Simulation summary

| compound | symmetry | case | theory | remark | result | experimental value |
|---|---|---|---|---|---|---|
| intermetallic RhPdBi4 | P4/mmm | (101) surface, 11.6 Å film | HSE06 | doubtful: it includes the strain energy of another functional's geometry | surface energy γ 0.57 J/m² | - |
| Ca2AuGe2 | C2/m | - | optB88-vdW | - | DOS near E_F (about ±0.2 eV) 0.306 states/eV per atom | - |
| PrCu2Si2 (praseodymium copper silicide) | I4/mmm | (100) surface, 4.0 Å film | rVV10+U | - | WF 4.04 eV | - |
| RuPd5Pt3 | Imm2 | - | PBEsol | doubtful: the cells may be in different spin or electronic states, so their differences needn't come from the stated change | cell volume per atom 14.6 Å3/atom | - |
| Cu2GeSe2Te | Imm2 | (100) surface, 4.0 Å film | HSE06 | doubtful: this k-mesh is coarse for a metal | CBM depth below vacuum 4.00 eV | - |
| FePS | P21/c | Si incorporated on the P sublattice (SiP), 12.5% Si | PBEsol | - | total magnetization of the cell 0.909 μ_B; largest single-site spin moment (m_max) 0.211 μ_B | - |
| Nb3VN4 (niobium vanadium nitride) | P3m1 | (11-20) surface, 6.2 Å film | PBEsol | - | surface energy γ 1.60 J/m² | - |
| C2Sc4SeSn | P-6m2 | - | HSE06 | - | computed band gap E_g 0.00 eV | - |
| C14 Cr2Ti | P63/mmc | (10-10) surface, 8.4 Å film | PBEsol | - | WF 4.10 eV | - |
| ZnPbF6 | R-3 | - | r2SCAN+rVV10 | - | computed E_g (direct) 2.545 eV | - |
| intermetallic Ir7Co | Fm-3m | Al incorporated on the Co sublattice (AlCo), 1 in 4 | r2SCAN | - | cell length a 7.647 Å; average bond length at the dopant site (12 nearest neighbors) 2.719 Å; ΔV_atom/V_atom 0.203 % | - |
| cobalt monoselenide | P-3m1 | neutral missing Se atom (VSe), 36-atom cell, Co-rich | r2SCAN | doubtful: it includes the strain energy of another functional's geometry | defect formation enthalpy ΔH_f 1.34 eV | - |
| Dy2O2S | P-3m1 | - | HISS | - | largest single-site spin moment (m_max) 4.925 μ_B | ordered moment = 8 μB (for Dy, saturation moment, Mössbauer spectroscopy) |
| AsBi5Y6 | C2/m | - | r2SCAN | - | DOS near E_F (about ±0.4 eV) 0.129 states/eV per atom | - |
| Zr5Ti3N8 (zirconium titanium nitride) | P4/mmm | - | HSE06 | doubtful: it includes the strain energy of another functional's geometry | formation energy from the elements -1.78 eV atom⁻¹ | - |
| intermetallic HfZr2Cu | P4/mmm | - | r2SCAN | - | cell length a 3.171 Å; unit-cell parameter c 7.951 Å; calculated density 8.817 g/cm3; mean nearest-neighbour (NN) spacing 2.928 Å; minimum atomic pair distance r_min 2.856 Å | - |
| intermetallic Ba2CdBi2 | Cmc21 | (100) surface, 7.5 Å film | PBEsol | - | CBM depth below vacuum 3.37 eV | - |
| YRh4Si2 (yttrium rhodium silicide) | P42/mnm | Al incorporated on the Si sublattice (AlSi), 1 in 8 | optPBE-vdW | doubtful: it includes the strain energy of another functional's geometry | substitution energy 0.43 eV | - |
| Ga5NP4 | Imm2 | (100) surface, 7.4 Å film | LDA | doubtful: it includes the strain energy of another functional's geometry | surface energy γ 0.96 J/m² | - |
| 3R-silver indium oxide | - | Se incorporated on the Ag sublattice (SeAg), 1 in 16 | PBEsol | doubtful: the moment doesn't fit the electron count, so bands are partly filled on this k-mesh | computed electronic gap between occupied and empty levels 0.000 eV | - |
| alpha-plumbic oxide | Pbcn | In incorporated on the Pb sublattice (InPb), 1 in 8 | HSE06 | - | computed largest gap near E_F 0.480 eV; computed electronic gap between occupied and empty levels 0.480 eV; total magnetization of the cell 1 μ_B; largest single-site spin moment (m_max) 0.443 μ_B | undoped PbO2 (β, P42/mnm): optical gap = 1.7 eV |
| AsITe | P21/m | - | HSE06+D3 | - | cell length a 7.024 Å; cell parameter along the b axis 4.031 Å; unit-cell parameter c 7.048 Å; calculated density 5.486 g/cm3; mean nearest-neighbour (NN) spacing 2.800 Å; interaxial angle β in the conventional cell 92.03 ° | - |
| TaMoAs2 | P-3m1 | (10-10) surface, 11.5 Å film | HSE06 | doubtful: it includes the strain energy of another functional's geometry | surface energy γ 1.53 J/m² | - |
| Zr5CuSb3 (zirconium copper antimonide) | P63/mcm | neutral Sb-on-Cu antisite (SbCu), 36-atom cell | WC | - | DOS near E_F (about ±0.4 eV) 0.561 states/eV per atom | - |